According to an optimally tuned hybrid with spin-orbit coupling, trigonal AuLu2KO4 in P-3m1, No. 164 has a theoretical band gap of 4.12 eV. At the r2SCAN meta-GGA level, monoclinic VBiPbO5 in C2/m, No. 12 shows a theoretical band gap of 2.82 eV. At the r²SCAN+U level, orthorhombic MnCs2O3 in Imma, No. 74 shows a theoretical band gap of 2.60 eV. At the G0W0 with spin-orbit coupling level, orthorhombic BiSrO2Br in Cmcm, No. 63 shows a theoretical band gap of 4.73 eV.